Calculated properties

In2Al3Ga3N2As6 [C2] by PBE+D2 (remark: doubtful: it includes the strain energy of another functional's geometry) → alloy formation enthalpy from the Pmm2 parent compounds InGa$_3$NAs$_3$ and InAl$_3$NAs$_3$ 2.764 meV per atom